Computed values

Crystal, Symmetry, System, Method, Remark, Result, expt.
BaIn₂P₂, #194, -, r²SCAN+rVV10, -, bulk modulus 55 GPa, -
Mg₃HgSe₄, #215, -, Boltzmann equation in r²SCAN+rVV10, -, "share of the lattice thermal conductivity that is tunnelling between modes at 300 K by the Boltzmann equation in r2SCAN 3.83 %; ratio of the best direction's lattice thermal conductivity to the worst's at 300 K by the Boltzmann equation in r2SCAN 1.00; lattice thermal conductivity in its worst direction at 300 K by the Boltzmann equation in r2SCAN 3.04 W/(m K); mean width of the phonons, as a share of their frequency, at 300 K by the Boltzmann equation in r2SCAN 1.81 %; mean lattice thermal conductivity at 300 K by the Boltzmann equation in r2SCAN 3.04 W/(m K); mean lattice thermal conductivity in r2SCAN with dispersion forces at 300 K in grains of 50 nm 1.9 W/(m K)", -
MnP-type WP, #62, (011) slab, DFT-r2SCAN, -, work function 5.02 eV, -
Li₄ZnGa₂, #166, -, DFT-r2SCAN, -, energy of formation -0.32 eV per atom, -
Cs2Pt, P63/mmc, -, DFT-r2SCAN, -, calculated least direct gap 2.08 eV, -
LaYMgSiO6, P21, -, DFT-HSE06, -, net moment 0.00 μB per atom, -
SnW2O8, P2/c, (011) surface, DFT-r2SCAN, -, surface energy 0.48 J/m², -
HfZrO₄, #4, -, DFT-r2SCAN, -, bulk modulus 214 GPa, -
Sc6Au5, Immm, -, DFT-r2SCAN, -, calculated band gap 0.00 eV, -
CrGeRuO₆, #102, -, r²SCAN+U, -, shear modulus 110 GPa; Young's modulus 285 GPa, -
IrBe4Al, F-43m, -, DFT-HSE06, -, calculated band gap 1.17 eV, -
ZnCoS₂, #115, -, DFT-HSE06, -, calculated least direct gap 3.19 eV, -
MnScAsO6, P312, -, r²SCAN+U, -, largest atomic moment 2.57 μB; magnetisation 0.00 T; lead of parallel spins over the best other order -4 meV per magnetic atom, -
Cd₂Sn₂SbP₃, #5, (31-1) slab, r²SCAN+rVV10, may be polar, surface energy 0.74 J/m², -
BiAsTe2S, R3m, -, DFT-HSE06, -, calculated least direct gap 0.57 eV, -
ZnAs2, P41212, temperature: 300, Boltzmann equation in r²SCAN+rVV10, -, "mean lattice thermal conductivity at 300 K by the Boltzmann equation in r2SCAN 11.25 W/(m K); lattice thermal conductivity in its worst direction at 300 K by the Boltzmann equation in r2SCAN 9.43 W/(m K); ratio of the best direction's lattice thermal conductivity to the worst's at 300 K by the Boltzmann equation in r2SCAN 1.29; mean width of the phonons, as a share of their frequency, at 300 K by the Boltzmann equation in r2SCAN 0.86 %; share of the lattice thermal conductivity that is tunnelling between modes at 300 K by the Boltzmann equation in r2SCAN 1.64 %", -
Mg₂InH₂, #139, -, DFT-PBEsol, -, density 3.89 g/cm³; energy above competing phases 40 meV/atom; states at Fermi level 0.18 per eV per atom, -
LiGa₂AsTe₂, #119, -, r²SCAN+rVV10, -, net moment 0.00 μB per atom, -
GaSiSb, P41212, (113) surface, DFT-r2SCAN, -, ionization potential 4.81 eV, -
NdAl(BO3)2, R-3, -, DFT-r2SCAN, -, energy of formation -3.13 eV per atom, -
Sc₂S₃, #12, (40-1) slab, DFT-r2SCAN, may be polar, surface energy 0.51 J/m², -
La₂MgO₄, #57, (311) slab, DFT-r2SCAN, -, surface energy 1.06 J/m², -
BaLa4Ti4O15, P-3c1, -, DFT-r2SCAN, -, density 6.27 g/cm³; energy above competing phases 20 meV/atom; cohesive energy 6.88 eV/atom, -
Cs₄Te₃O₉, #5, (11-1) slab, DFT-r2SCAN, perhaps lowered by a distortion, surface energy 0.17 J/m², -
Ba₂MgBi₂F₂, #129, -, r²SCAN+rVV10, -, least plasma energy over polarisations 0.01 eV; ratio of the second-greatest to the greatest of the three principal plasma energies 1; share of sunlight that a flat surface absorbs 58 %; transmittance of daylight through a film 200 nm thick 25 %; plasmonic quality −ε1/ε2 at 555 nm 0.00; reflectance at 555 nm 19 %, -
InSb-IV, #63, (001) slab, r²SCAN+rVV10, -, work function 4.64 eV, InSb (F-43m): work function = 4.62 eV
garnet-type Li₃Y₃Te₂O₁₂, -, -, DFT-HSE06, -, net moment 0.00 μB per atom, -
GeB₄Se₄, #82, -, r²SCAN+rVV10, -, net moment 0.00 μB per atom, -
CrRuB₄, #51, "(001) slab, no spin", DFT-r2SCAN, -, work function 4.59 eV, -
Nd₃ScBi₅, #193, (10-10) slab, r²SCAN+rVV10, -, surface energy 0.67 J/m², -
AcCd₂Zn₂, #139, -, DFT-r2SCAN, -, shear modulus 24.1 GPa; Young's modulus 64 GPa, -
Y₃AlSi₅, #189, -, DFT-PBEsol, -, bulk modulus 90 GPa, -